Simulation summary

crystal  symmetry  system  theory  remark  lowest optical phonon at the zone centre (negative if imaginary) [cm⁻¹]
BaHfS3 (barium hafnium sulfide)  I4/mcm, #140  -  PBEsol  -  40.83
Si5Sn  P3m1, #156  -  LDA  -  65.83
Au3Cd  Pm-3m  at 3 GPa  PBE  -  71.03
CrFeGe  P-62m, #189  -  PET-OMat-S (machine-learned potential)  doubtful: it relaxed to a cell whose proportions differ from the given one's by over 8%  107.0
InGaAs2  R3m  on the lattice of InGaP2  revPBE+D3(BJ)  -  24.03
AgBiISb  R3m, #160  -  MACE-MPA-0+D3(BJ) (machine-learned potential)  -  31.59
Si7Sn  P-43m, #215  -  GFN1-xTB (tight binding)  -  70.42
ClO4Rb  F-43m, #216  -  PBEsol+D3(BJ)  -  11.01